First-principles data

- a shorted capacitor of polar (Pca21) HfO2 (001) between Zr-ended ZrN(111) electrodes, 8 cation planes thick, rock-salt ZrN strained to fit the film, abrupt single-domain model, polarization counted from cubic fluorite: r2SCAN+rVV10 (remark: this method missed its lab check; the electrode is strained by up to 6.9%; includes any change in the interface's bonding) n-type Schottky barrier for P away from the electrode relative to P toward it 0.49 eV, effective screening length λ_eff 0.044 angstrom
- (0001)-oriented wurtzite ZnO between short-circuited carbon-terminated TiC(111) electrodes, sharp-interface monodomain model, 8 cation planes, TiC (NaCl prototype, Fm-3m) strained to the film's in-plane cell: PBEsol on r2SCAN+rVV10 geometries (remark: the same calculation in r2SCAN+rVV10 missed its lab check; the electrode is strained by up to 5.7%; an electrode reconstructed; sensitive to the k-mesh; a band edge is near the Fermi level in r2SCAN+rVV10, so carriers may spill into the film; includes any change in the interface's bonding) n-type Schottky barrier for P away from the electrode relative to P toward it -0.80 eV
- Pca2_1 Hf0.5Zr0.5O2(111) ferroelectric capacitor with Rh(111) electrodes under short-circuit boundary conditions, 6 cation planes thick, ordered alloy, fcc Rh strained to fit the film, abrupt single-domain model, polarization counted from cubic fluorite, with 1/2 O removed and 1/2 N added for each outermost cation at its top interface, at the top electrode: PBEsol with a finer k-mesh on r2SCAN+rVV10 geometries (remark: the same calculation in r2SCAN+rVV10 missed its lab check; includes any change in the interface's bonding) n-type Schottky barrier for P away from the electrode relative to P toward it 0.12 eV
- shorted capacitor of wurtzite Al0.67Sc0.33N (0001) on Pt(111) and under Nb-ended NbN(111), 8 cation planes thick, ordered alloy with zigzag chains of the rarer cation, fcc Pt and rock-salt NbN strained to fit the film, abrupt single-domain model, at the top electrode: spin-polarized r2SCAN+rVV10 on geometries relaxed without spin (remark: the same calculation in r2SCAN+rVV10 missed its lab check; the top electrode is strained by up to 5.0%; a band edge is near the Fermi level in r2SCAN+rVV10, so carriers may spill into the film; includes any change in the interface's bonding) n-type Schottky barrier for P away from the electrode relative to P toward it 1.00 eV
- short-circuited TiN(111)/Hf0.5Zr0.5O2(001)/TiN(111) capacitor with a polar Pca2_1 film and N-terminated electrodes, 8 cation planes thick, ordered alloy, rock-salt TiN strained to fit the film, abrupt single-domain model, polarization counted from cubic fluorite, with 1/2 H added for each outermost cation at its top interface, at the top electrode: RPBE on r2SCAN+rVV10 geometries (remark: the same calculation in r2SCAN+rVV10 missed its lab check; an electrode reconstructed; includes any change in the interface's bonding) n-type Schottky barrier for P away from the electrode relative to P toward it -1.82 eV
- (0001)-oriented wurtzite Al0.67Sc0.33N between short-circuited titanium-terminated TiN(111) electrodes, 8 cation planes thick, ordered alloy with zigzag chains of the rarer cation, rock-salt TiN strained to fit the film, abrupt single-domain model, with W in place of the metal of the electrode's first plane at its top interface, at the top electrode: LDA on r2SCAN+rVV10 geometries (remark: the same calculation in r2SCAN+rVV10 missed its lab check; the electrode is strained by up to 5.6%; an electrode reconstructed; includes any change in the interface's bonding) n-type Schottky barrier for P away from the electrode relative to P toward it -0.62 eV